Simulation summary

An In atom (bonded to 5 O at 2.04 to 2.64 Å) in low-density amorphous InGaZnO4 (5.24 g/cm³) (defect-free, quenched sample 4) was studied in HSE06 on r2SCAN geometries (remark: such values missed their lab check, which had only other elements; a learned potential made the glass), where its ¹¹⁵In C_Q equals -285 MHz. Within r2SCAN meta-GGA, an In atom (bonded to 7 O at 2.07 to 2.57 Å) in amorphous oxide with a metal composition of In:Ga:Zn = 10:1:1 (defect-free, quenched sample 1) (remark: such values missed their lab check, which had only other elements; a learned potential made the glass) is found to have a ¹¹⁵In C_Q of -360 MHz and a quadrupole asymmetry parameter η of 0.40. Within HSE06 on r2SCAN geometries, an In atom (bonded to 5 O; 3.52 Å from the defect) at an O vacancy holding two H (charge +2; as one H on metal and a hydroxyl; the missing O was bonded to 3 In; nearest metals In at 1.8 Å, In at 2.2 Å, In at 2.3 Å, In at 3.7 Å and In at 3.7 Å) in amorphous ternary oxide containing indium and gallium in a mole ratio of 3 to 1 (remark: such values missed their lab check, which had only other elements; a learned potential made the glass) is found to have a ¹¹⁵In C_Q of -292 MHz. An In atom (bonded to 6 O at 2.09 to 2.60 Å) in amorphous In2O3 (defect-free, quenched sample 4) was studied in LAK on r2SCAN geometries (remark: such values missed their lab check, which had only other elements; a learned potential made the glass), where its ¹¹⁵In C_Q equals 163 MHz. An In atom (bonded to 6 O at 2.16 to 2.29 Å) in amorphous oxide with a metal composition of In:Ga:Zn = 2:1:1 (defect-free, quenched sample 2) was studied in LAK on r2SCAN geometries (remark: such values missed their lab check, which had only other elements; a learned potential made the glass), where its ¹¹⁵In C_Q equals 132 MHz. Within HSE06 on r2SCAN geometries, an In atom (bonded to 5 O and 1 H; to 6 O without the defect; 2.27 Å from the defect) at an O vacancy holding two H (charge 0; as two H on metals; the missing O was bonded to 4 In; nearest metals In at 2.1 Å, In at 2.1 Å, In at 2.3 Å, In at 2.5 Å and In at 3.5 Å) in amorphous ternary oxide containing indium and zinc in a mole ratio of 1 to 1 (remark: such values missed their lab check, which had only other elements; a learned potential made the glass; includes a lasting rearrangement of the glass) is found to have a ¹¹⁵In C_Q of 204 MHz. An In atom (bonded to 5 O and 1 H; to 6 O without the defect; 1.95 Å from the defect) at an O vacancy holding one H (charge +1; as H on metal; the missing O was bonded to 2 In and 2 Zn; nearest metals Zn at 1.9 Å, In at 2.1 Å, In at 2.9 Å, Zn at 3.1 Å and Ga at 3.1 Å) in amorphous oxide with a metal composition of In:Ga:Zn = 3:1:2 was studied in LAK on r2SCAN geometries (remark: such values missed their lab check, which had only other elements; a learned potential made the glass), where its ¹¹⁵In C_Q equals -167 MHz. Within LAK on r2SCAN geometries, an In atom (bonded to 5 O; to 6 O without the defect; 2.82 Å from the defect) at interstitial H (charge +1; as a hydroxyl; nearest metals Ga at 2.5 Å, Ga at 2.6 Å, Ga at 2.6 Å, In at 2.8 Å and In at 2.9 Å) in amorphous In-Ga oxide (In:Ga = 2:1) (remark: such values missed their lab check, which had only other elements; a learned potential made the glass) is found to have a ¹¹⁵In C_Q of 265 MHz.